r2SCAN+rVV10 gives the reaction GeCl4(g) → GeCl3* + Cl* (dissociative adsorption) at neighbouring atoms of two dimers in one row (bare Ge and bare Ge) on H-terminated Si(001)-(2×1) except at the reaction site (2.36 nm² surface cell) a Ge-Ge internuclear distance across the new bond in the optimized product structure of 2.44 Å and a Cl-Ge bond length of the newly formed bond in the product of 2.18 Å.
r2SCAN+rVV10 predicts that the reaction Ge2H6 → GeH2(GeH3)* + H* on Ge(100) (2×1) reconstructed surface with every dimer atom capped by one H (1.28 nm² supercell) has a length of the new Ge-Ge bond in the product of 2.42 Å and a length of the new H-Ge bond in the product of 1.53 Å.